First-principles data

Zn2SnO4 [Pbam]
functional: r²SCAN
formation energy: -1.7 eV/atom